DFT results

Pt₂Si (diplatinum silicide) [I4/mmm] by r²SCAN -> bulk electronic density of states at EF 0.236 states/(eV atom)
clean InN(0001) 2x2, In adatom model, reaction GeH4(g) → GeH3* + H* (dissociative adsorption; GeH3 goes to the In rest atom and H to the In adatom) at an adatom and the nearest rest atom (bare In and bare In), slab model with a 1.30 nm² lateral cell by r²SCAN+rVV10 (remark: this method missed its lab check on barriers; its electronic state is in doubt; the path was followed in a higher electronic state) -> Ea,rev 1.52 eV
the gas-phase ligand exchange Cu(dmap)2 + Zn(C2H5)2 → Cu(C2H5)(dmap) + Zn(C2H5)(dmap), dmap: 1-dimethylamino-2-propoxide by r²SCAN-D4//ωB97X-D3(BJ) (remark: not checked against measurements) -> 298 K reaction enthalpy 41.4 kJ mol⁻¹
β-silicon carbide, zinc substituting for silicon (Zn_Si), overall spin moment 2 μB when the defect charge is 0, 1 μB when it is -1 by HSE06 + one-dimensional multiphonon theory (remark: the carrier changes its orbital on the way; from an extrapolated curve; other routes probably dominate; such values missed their lab check badly, and real capture can be far faster) -> σp(T = 300 K) for direct multiphonon capture of a hole at a defect of charge -1 7e-16 cm², σp(T = 150 K) for direct multiphonon capture of a hole at a defect of charge -1 9.2e-16 cm², σp(T = 450 K) for direct multiphonon capture of a hole at a defect of charge -1 8e-16 cm², hole capture coefficient Cp at 300 K by direct multiphonon capture, initial charge state -1 6.2e-09 cm³/s, Ea(σp) near 300 K, q = -1 before capture 0.00 eV
amorphous Si₃N₄ with NH₂ and NH surface densities of 4.3 and 4.3 nm⁻², etch step (*N)3Si(NH2) + HF(g) + HF(g) → (*N)3SiF + HF(g) + NH3(g) (HF replacing NH2, with a second HF as the proton's relay), Si site, reactant r(Si-N) = 1.72, 1.75, 1.77, 1.77 Å, rupture of the 1.72 Å bond, A_cell = 1.16 nm² by transition-state theory on RPBE//r²SCAN+rVV10 (remark: r2SCAN+rVV10 missed its lab check on barriers; a higher saddle may lie on the way; a proton is already shared or passed in the adsorbed state; its edge-sharing tetrahedra may be unusually reactive; one patch of a glass that a learned potential made; one site of one small amorphous model; the saddle covers only a later part of the step; the surface is metastable, as it has a lower form) -> log10 of the forward rate constant (s⁻¹) at 25 °C, starting from the adsorbed reactant -7.6, log10 of the forward rate constant (s⁻¹) at 250 °C, starting from the adsorbed reactant 1.5, log10 of the forward rate constant (s⁻¹) at 600 °C, starting from the adsorbed reactant 6.4
OH-bearing a-SiO₂ + 0.7 HCl(ads)/nm² in a rearranged geometry, reaction HCl(g) → HCl(surface, split or whole), periodic surface cell, 1.45 nm² in area by RPBE//r²SCAN+rVV10 (remark: not checked against measurements; a rebuilt layer, which a real surface needn't reach; one patch of a glass that a learned potential made) -> mean energy change of the reaction on going from zero to this coverage -0.39 eV
a-InGaO (In:Ga = 1:5), Ga atom (bonded to 4 O at 1.81 to 1.86 Å) (the lower in coupling of 2 such), pristine, quenched model 3 by r²SCAN (remark: such values missed their lab check; a learned potential made the glass) -> ⁷¹Ga NMR quadrupolar coupling parameter C_Q -16.7 MHz, electric field gradient asymmetry parameter 0.20
6-layer stack of BN in Ab Bc Ca Ab Ca Ab stacking, sites labeled bottom to top, uppercase for anions and lowercase for cations by r²SCAN+rVV10 (remark: not checked against measurements) -> layer 6 character of the valence-band maximum (bottom layer = 1) 0.00 %, M-point conduction-band minimum (CBM) measured from the upper-surface vacuum level -1.111 eV, fraction of the CBM state localized on layer 1 from the bottom 2 %, fraction of the CBM state localized on layer 2 from the bottom 12 %, fraction of the CBM state localized on layer 3 from the bottom 26 %, fraction of the CBM state localized on layer 4 from the bottom 45 %
amorphous-phase Si₄O₅N₂, reaction Si-O + HCl → Si-Cl + H-O of one molecule with one Si-O bond, single typical site: bond length 1.64 Å, Si under attack with 3 O and 1 N neighbors, departing O with 2 Si neighbors and a bond angle of 117° by rev-vdW-DF2 on r²SCAN+rVV10 geometries (remark: the same calculation in r2SCAN+rVV10 missed its lab check on reaction energies; a learned potential made the glass) -> ΔEr with respect to the isolated gas molecule and the empty glass host (exothermic if < 0) 1.25 eV
second transition state for Zn–Se bond cleavage in Zn(OH)(H₂O)₂-SeH (ZnSe cluster model) by HCl in aqueous solution, 3 further explicit waters, etchant at 1 mol/L, its parts already together, a path on which the metal first binds the new group; at this point: Zn-Se breaks by B3LYP-D4/C-PCM -> Zn–Se(leaving group) distance 3.347 Å, imaginary frequency (absolute value) 81 cm^-1
rhombohedral LAO, niobium substituting for lanthanum (Nb_La) by HSE06 (remark: a charge may not be stable) -> lowest thermodynamically stable charge state -2 e
alpha-aluminum oxide [R3̄c], molybdenum substituting for aluminum (Mo_Al), overall spin moment 3 μB when the defect charge is 0, 2 μB when it is -1 by HISS (remark: a lower electronic state was found; from an extrapolated curve; such barriers missed their lab check, and real ones can be far lower) -> ΔEb for electron capture, q = 0 (classical, from potential energy curves along the configuration coordinate) 0.18 eV
Ni₂Si (dinickel silicide) [Pnma], interstitial chromium atom (Crᵢ) by RPBE on r²SCAN geometries (remark: not checked against measurements; it pushes an atom of Ni off its site) -> solution energy of Cr relative to bulk Cr 3.41 eV
HfZrO₄ (HZO) [Pc], aluminum–hydrogen complex (Al_Zr–Hᵢ), spin-polarized, total moment 1 μB at charge state -1 and 0 μB at charge state -2, not the lowest-energy structure but a metastable one at charge state -1 by DD-r²SCAN (remark: one charge is never the lowest (negative U); such values missed their lab check) -> Franck–Condon shift dFC in charge state -1, from the geometry of charge state -2 1.94 eV, Huang–Rhys factor on the q = -1 potential energy surface, starting from the q = -2 structure 70, energy of the effective phonon mode at charge -1, 1D configuration coordinate for the -1/-2 transition 25 meV, Franck–Condon shift dFC in charge state -2, from the geometry of charge state -1 2.48 eV, Huang–Rhys factor on the q = -2 potential energy surface, starting from the q = -1 structure 75, energy of the effective phonon mode at charge -2, 1D configuration coordinate for the -1/-2 transition 31 meV
O vacancy with added NH near the interface of SiO2 on the polar faces of GaN, a-SiO₂/GaN(0001) Ga-face, interface 1, 0.7 Å into the a-SiO₂ by TASK (remark: one site in one model; shallow levels aren't counted) -> charge state stable throughout the band gap of GaN 0.00 e
Ga–N oxidation by Br₂(aq) in GaN modeled as the GaCl₂(H₂O)-NH₂ cluster, stepwise oxidative pathway, 1 M etchant, 3 added explicit waters by ωB97M-V/SMD//B3LYP-D4 (remark: this method missed its lab check; the change with temperature is unreliable; a lower path may exist; rough, as its top isn't a saddle; the metal has fewer neighbors than in many solids, so may react far more easily than its film; the metal may hold too few waters; ωB97M-V's barriers on metals are below measured ones) -> activation free energy at 80 °C (largest rise from the reactants or any earlier minimum) 97.1 kJ mol⁻¹, log10 of the pseudo-first-order Eyring rate constant per bond in s⁻¹ at 80 °C and 1 mol/L etchant -1.5